First-principles data

Within HSE06 hybrid DFT, triclinic LiC₅H₃O₄N₂·H₂O in P1, triclinic is found to have a magnetic moment per atom of 0.00 μB/atom.
Within r2SCAN meta-GGA, hexagonal SrLaPt₂P₂ in P6̄m2, hexagonal is found to have a magnetic moment per atom of 0.00 μB/atom.
Within HSE06 hybrid DFT, monoclinic BaSr₂Y₂Cu₂PtO₁₀ in Cm, monoclinic is found to have a calculated VBM–CBM gap of 3.51 eV.
orthorhombic ZrMnFe in Amm2, orthorhombic was studied in DFT (PBEsol), where its mass density equals 8.18 g/cm^3, its signed distance to the hull of all other phases (positive above) equals 5 meV atom⁻¹ and its electronic DOS g(EF) equals 1.02 per eV per atom.
beta-Ca₃Al₂N₄ was studied in r2SCAN+rVV10, where its magnetic moment per atom equals 0.00 μB/atom.
triclinic ZnIn₃AsSe₄ in P1, triclinic was studied in r2SCAN+rVV10, where its average volume per atom equals 27.3 Å³ per atom.
Within r2SCAN meta-GGA, triclinic Ca₁₂IrV₇O₃₂ in P1, triclinic is found to have an average volume per atom of 12.8 Å³ per atom.
Within r2SCAN (on a learned potential's structures, which DFT didn't relax again where its forces were small, with any size correction from that potential's own relaxations), beta-Y2Si2O7 in C2/m (ion: Cu, by: interstitial, directions: 1) is found to have a lowest energy barrier for long-range migration of interstitial Cu of 0.389 eV.
tetragonal Mn₂Ni in I4/mmm, tetragonal (treated as non-magnetic) was studied in r2SCAN meta-GGA, where its formation energy from the elements equals 0.47 eV atom⁻¹.
Within r2SCAN meta-GGA, triclinic Zn₄CrSn₃P₁₆O₄₈ in P1, triclinic is found to have an average volume per atom of 13.1 Å³ per atom.
trigonal Ce₂(CN₂)N₂ in P3̄m1, trigonal was studied in r2SCAN meta-GGA, where its average volume per atom equals 15.1 Å³ per atom.
La8Sc7SbO24 in P1 (no spin) was studied in HSE06 hybrid DFT, where its mass density equals 5.91 g/cm^3.